crystal & case & theory & remark & result \\
\hline
pristine (010) facet of Pnma NiSi (smallest lattice constant b) & surface Ni atom (bonded to H and 4 Si, and to Al of the adsorbate; 0.1 Å above the adsorbate-free surface's top heavy atom) beside reacted AlH3(NMe3) (split into C3H11AlN (on Ni and Si) and H (on Si)), coverage 0.89 per nm² & r2SCAN+rVV10 & the thin slab distorts; the surface is metastable, as it has a lower form; other products may be lower & d(Ni–H) 1.56 Å; shortest Ni–Si bond length 2.26 Å; d$_{max}$(Ni–Si) 2.39 Å; nickel–aluminum bond distance to the adsorbate 2.35 Å \\
clean (110) surface of NiAl & surface Ni atom (bonded to H, 6 Al and 3 Ni, and to As of the adsorbate; level with the adsorbate-free surface's top heavy atom; one of 2 alike) beside reacted AsH3 (split into AsH (on Al and Ni) and 2 × H (on Ni)), coverage 1.08 per nm² & r2SCAN+rVV10 & other products may be lower & d(Ni–H) 1.63 Å; shortest Ni–Al bond length 2.36 Å; d$_{max}$(Ni–Al) 2.73 Å; d$_{min}$(Ni–Ni) 2.57 Å; longest Ni–Ni bond length 2.86 Å; nickel–arsenic bond distance to the adsorbate 2.32 Å \\